Simulation summary

When Mn6PtAl2 (P-62m) (at 5 GPa) is calculated with PET-OMat-S (machine-learned potential), the volume per atom is 12.4 Å^3/atom.